{"formula": "Ir", "sg": "Fm-3m", "case": "F_Ir–O_Ir defect pair, with both F and O off-center,, 108-site supercell, r = 2.69 Å, lattice-site spacing 3.85 Å, 2 shared neighbours of the host, F with 3 Ir neighbours, O with 3 Ir neighbours", "xc": "r2SCAN", "shortest O-Ir interatomic distance [Å]": 1.99, "off-centre shift of oxygen relative to its lattice site [Å]": 1.19}